First-principles data

At the PBE+rVV10L level, the (100) surface plane of NNbTa (P4/nmm, #129) (7.8 Å film) shows a calculated energy gap of 0.00 eV. According to SCAN, Sn2SSe3 (P2/m) (remark: doubtful: it includes the strain energy of another functional's geometry) has an E_f of -0.37 eV atom⁻¹. At the rev-vdW-DF2 level, Bi substituting for Mo (site 1 of 4) in Mo2SeTe3 (Pmm2) (12.5% Bi) shows a calculated energy gap between occupied and unoccupied states of 0.000 eV. According to PET-OMat-S (machine-learned potential), the (100) surface of γ-P3N5 (Imm2) (3.9 Å film) has a surface formation energy of 2.26 J/m2. At the WC level, the (11-20) surface plane of C4MoSi3 (P3m1, #156) (7.8 Å film) (remark: doubtful: it includes the strain energy of another functional's geometry) shows a surface formation energy of 2.60 J/m2. According to vdW-DF-C09, the (100) surface plane of Al2N5Sc3 (C2/m, #12) (13.9 Å film) has a valence band maximum below the vacuum level of 4.54 eV. According to DFT-PBE, N2TiZr (R-3m, #166) has a cell volume per atom of 10.9 Å³/atom. According to DFT-PBE, Ge3SiSn4 (Cm, #8) has a mean separation ⟨d⟩ between silicon and its 4 closest neighbors of 2.637 Å and a mean separation ⟨d⟩ between tin and its 4 closest neighbors of 2.739 Å. At the HSEsol level, the (111) surface plane of diamond cubic Si (18.8 Å film, hydrogen-capped) shows an E_vac − E_CBM of 3.75 eV. At the PBE+D3(BJ) level, an arsenic atom occupying a sulfur lattice site (next to 3 Hf) in HfS2Se2Zr (P3m1, #156) (1 in 8) shows a ΔE_sub of 2.63 eV. According to DFT-PBEsol, the (100) surface plane of GeO4Si (Pmn21, #31) (8.4 Å film) has an E_vac − E_CBM of 5.72 eV. According to DFT-r2SCAN, the (11-20) surface plane of C2WZr (P-6m2, #187) (9.3 Å film) has a work function of 3.78 eV. At the HSEsol level, a two-dimensional structure of beta-InSe (2 layers) shows a valence band maximum below the vacuum level of 6.17 eV. According to DFT-PBEsol, a neutral Cs vacancy in CsNbWO6 (Imma) (36-atom cell, from the pure elements) has a ΔEf of 5.30 eV. At the vdW-DF-cx level, the (100) surface of TiZrO4 (P-421m) (4.8 Å film) (remark: doubtful: it includes the strain energy of another functional's geometry) shows a surface formation energy of 1.16 J/m2. According to DFT-PBEsol, the (100) surface plane of Ge2NiTi (Pmn21, #31) (5.8 Å film) has an average DOS within approximately ±0.2 eV of the Fermi level of 0.782 states/eV per atom.